Simulation summary

| compound | case | method | remark | result |
|---|---|---|---|---|
| homogeneous gas reaction in which RuCl2(CO)2 oxidatively adds Si2H6 to afford Ru(SiH3)2Cl2(CO)2 | - | PBE0-D3(BJ)//ωB97X-D3(BJ) | the same calculation in ωB97M-V missed its lab check on transition metals' reaction enthalpies; a species has a lower, rearranged form; the path may end in a higher isomer of the product; a species is a high-lying triplet, not what would really form | reaction enthalpy at 298 K 26.9 kJ/mol |
| gas-phase reaction Zn(OtBu)2 + NH3 → Zn(NH2)(OtBu) + tBuOH | - | CCSD(T)//PBE0-D3(BJ) | not checked against measurements | reaction enthalpy at 298 K 24.0 kJ/mol |
| gas-phase reaction AlFI2 → AlFI + I | - | ωB97M-V//PBE0-D3(BJ) | not checked against measurements | reaction enthalpy at 298 K 322.5 kJ/mol |
| bimolecular gas-phase exchange WCl5 + Si2H6 → WHCl4 + SiH3SiH2Cl | - | ωB97M-V//ωB97X-D3(BJ) | not checked against measurements; strong spin-orbit coupling is left out | reaction enthalpy at 298 K -6.9 kJ/mol; Gibbs energy of reaction at 100 °C and 1 bar -20.5 kJ/mol; Gibbs energy of reaction at 200 °C and 1 bar -23.9 kJ/mol; Gibbs energy of reaction at 300 °C and 1 bar -27.2 kJ/mol; Gibbs energy of reaction at 400 °C and 1 bar -30.5 kJ/mol |
| gas-phase abstraction Rh(Me-amd)(CO)2 + OH → Rh(CH3NC(CH3)NCH2)(CO)2 + H2O | Me-amd: N,N'-dimethylacetamidinate | PW6B95-D3(BJ)//ωB97X-D3(BJ) | the same calculation in ωB97M-V missed its lab check on transition metals' reaction enthalpies | reaction enthalpy at 298 K -137.1 kJ/mol |
| the gas-phase reaction cyclo[C(CH3)CH2CH2CH2CH] → cyclo[C(CH3)CH2CH2CHCH] + H | - | ωB97M(2)//PBE0-D3(BJ) | not checked against measurements | reaction enthalpy at 298 K 354.3 kJ/mol |
| gas-phase reaction TaF4(NEtMe) → TaF4(NHMe) + C2H4 | - | ωB97M-V//PBE0-D3(BJ) | not checked against measurements | reaction enthalpy at 298 K 75.7 kJ/mol; Gibbs energy of reaction at 298 K and 1 bar 29 kJ/mol; Gibbs energy of reaction at 500 K and 1 bar -5 kJ/mol; Gibbs energy of reaction at 700 K and 1 bar -39 kJ/mol |
| gas-phase reaction Al(CH3CH(CH3)O)Cl2 → AlHCl2 + CH3C(CH3)O | - | rev-vdW-DF2//PBE0-D3(BJ) | not checked against measurements | reaction enthalpy at 298 K 161.6 kJ/mol |
| gas-phase ligand exchange Ti(CH3)2Cp2 + AlH3 → TiH(CH3)Cp2 + AlH2(CH3) | - | r²SCAN-D4//ωB97X-D3(BJ) | not checked against measurements | reaction enthalpy at 298 K -34.1 kJ/mol |
| the gas-phase oxidative addition IrH(CO)3 + HCl → IrH2Cl(CO)3 | - | CCSD(T)//ωB97X-D3(BJ) | the same calculation in ωB97M-V missed its lab check on transition metals' reaction enthalpies | reaction enthalpy at 298 K -86.4 kJ/mol |
| homogeneous gas reaction in which IrH(PF3)3 oxidatively adds H2 to afford IrH3(PF3)3 | - | r²SCAN-D4//ωB97X-D3(BJ) | the same calculation in ωB97M-V missed its lab check on transition metals' reaction enthalpies | reaction enthalpy at 298 K -123.0 kJ/mol |
| homogeneous gas reaction in which Ni(CO)3 oxidatively adds CH4 to afford NiH(CH3)(CO)3 | - | r²SCAN-D4//ωB97X-D3(BJ) | the same calculation in ωB97M-V missed its lab check on transition metals' reaction enthalpies; a species has a lower, rearranged form; the path may end in a higher isomer of the product | reaction enthalpy at 298 K 115.5 kJ/mol |
| gas-phase reaction Rh(acac)(cod) + NH3 → Rh(NH2)(cod) + Hacac | acac: acetylacetonato, cod: 1,5-cyclooctadiene | PBE0-D3(BJ) | not checked against measurements | reaction enthalpy at 298 K 169.1 kJ/mol; reaction entropy at 298 K and 1 bar 61 J/(mol K) |
| the gas-phase reaction AlH2(iPr-amd) → AlH2(CH3) + CH3CH(CH3)NCNCH(CH3)CH3 | iPr-amd: N,N'-diisopropylacetamidinate | r²SCAN+rVV10//PBE0-D3(BJ) | not checked against measurements | reaction enthalpy at 298 K 269.8 kJ/mol |
| gas-phase reaction AlHI2 → AlI2 + H | - | RPBE//PBE0-D3(BJ) | not checked against measurements | reaction enthalpy at 298 K 300.6 kJ/mol |
| gas-phase reaction CHCCHCCF2 → CHCCHCCF + F | - | ωB97M-V//PBE0-D3(BJ) | not checked against measurements | reaction enthalpy at 298 K 457.3 kJ/mol |